DFT results

DFT (r2SCAN) gives a (001) slab of MgP4 in P21/c, No. 14 (terminated by half a plane of Mg over P) a theoretical gap at face of 0.33 eV.
DFT (r2SCAN) gives the (010) surface of BaCaGaF7 in P2/c (ending in half a plane of F over 2 F) a theoretical gap at face of 6.79 eV.
r²SCAN+U predicts that a (110) slab of GaMoO4 in I41md, No. 109 (terminated by half a plane of O over half a plane of O, GaMo, 2 O, 2 O and GaMo) has a theoretical gap at face of 1.22 eV.
DFT (r2SCAN) gives a (11-1) slab of InF2 in C2/c, No. 15 (terminated by F over half a plane of In and F) a theoretical gap at face of 1.37 eV.
r²SCAN+rVV10 gives a (110) slab of Ca3AsBr3 in Pm-3m, No. 221 (terminated by half a plane of Ca2Br2 over CaAsBr) a theoretical gap at face of 1.95 eV.
DFT (r2SCAN) predicts that a (01-12) slab of HgCd2O3 in R-3m, No. 166 (terminated by Cd over O) has a theoretical gap at face of 0.43 eV.
r²SCAN+U gives a (10-11) slab of calcite-type MnCO3 (terminated by half a plane of MnO2 over CO) a theoretical gap at face of 3.76 eV.
DFT (r2SCAN) predicts that the (010) surface of BaCa2Ge3O9 in P-1 (ending in O over O, Ba, Ge and O) has a theoretical gap at face of 3.51 eV.
DFT (r2SCAN) gives a (20-1) slab of K2Y4Cu4Se9 in C2/m, No. 12 (terminated by K over half a plane of Se, Se, Cu and YCu) a theoretical gap at face of 0.95 eV.
r²SCAN+rVV10 gives a (110) slab of Sr2Ca2As2O in I4/mmm, No. 139 (terminated by half a plane of Ca over Sr2As2O) a theoretical gap at face of 1.31 eV.
DFT (r2SCAN) gives a (010) slab of BaWO4 in P21/c, No. 14 (terminated by half a plane of O over half a plane of O, O, O, BaW, half a plane of O and O) a theoretical gap at face of 4.11 eV.
r²SCAN+U gives a (110) slab of Sr2AlMoO6 in I4/mmm, No. 139 (terminated by half a plane of Sr2O2 over AlMoO4 and Sr2O2) a theoretical gap at face of 0.31 eV.
DFT (r2SCAN) predicts that a (100) slab of MgGe2O5 in P-1, No. 2 (terminated by O over Mg) has a theoretical gap at face of 2.93 eV.
DFT (r2SCAN) gives a (01-12) slab of YIn(BO3)2 in R-3, No. 148 (terminated by half a plane of O over half a plane of B2O2, half a plane of O and YIn) a theoretical gap at face of 3.94 eV.
r²SCAN+rVV10 predicts that the (010) surface of InGa2Sb3 in Cc (ending in InGaSb over Sb) has a theoretical gap at face of 0.32 eV.
DFT (r2SCAN) gives a (010) slab of Y2ScCrS6 in P21/c, No. 14 (terminated by S over S and Y) a theoretical gap at face of 1.10 eV.
DFT (r2SCAN) predicts that a (001) slab of Cu2CoSiS4 in I-42m, No. 121 (terminated by half a plane of Cu over 2 S) has a theoretical gap at face of 0.55 eV.
r²SCAN+U predicts that the (110) surface of FeHfSbO6 in P42nm (ending in 3 O over Fe2Hf2Sb2O6) has a theoretical gap at face of 1.48 eV.
DFT (r2SCAN) predicts that a (001) slab of MgZn2F6 in P42/mnm, No. 136 (terminated by ZnF2 over MgF2) has a theoretical gap at face of 4.92 eV.
DFT (r2SCAN) predicts that a (1-11) slab of Ag2Mo2O7 in P-1, No. 2 (terminated by O over Ag) has a theoretical gap at face of 2.03 eV.
DFT (r2SCAN) gives a (010) slab of Li3TaO4 in Pmn21, No. 31 (terminated by 2 Li over 2 O) a theoretical gap at face of 5.70 eV.
DFT (r2SCAN) predicts that a (111) slab of popovite (Cu5O2(AsO4)2) (terminated by O over O) has a theoretical gap at face of 0.65 eV.
r²SCAN+rVV10 gives a (100) slab of KInTe2 in I4/mcm, No. 140 (terminated by Te over KIn) a theoretical gap at face of 1.31 eV.